Computed values

PBE+U predicts that orthorhombic CsZnFeF6 (cesium zinc iron fluoride) [Imma] has a magnetization M of 0.00 μB per atom. LDA gives tetragonal ordered Zr0.5Ti0.5N [P4/mmm] an atomic volume of 10.5 A^3/atom. PBEsol predicts that hexagonal TlNbSn2 intermetallic [P63mc] (with the lattice vectors of TlNbGe2) has a density of states within about 0.2 eV of the Fermi energy of 0.820 states/eV per atom. PBE gives trigonal Au2PbSnO4 (gold lead tin oxide) [P-3m1] (under 10 GPa pressure) a density of states within about 0.2 eV of the Fermi energy of 0.324 states/eV per atom.